PBE+D3(BJ) predicts that NaLiH8N6C6O8 (No. 1) has a NaH4N3C3O4–LiH4N3C3O4 mixing energy (P-1 endmembers as reference) of 3.107 meV/atom.